{"formula": "Ba2IrPtGe", "sg": "P4/nmm", "xc": "HSE06 hybrid DFT", "formation energy [eV atom⁻¹]": -0.73}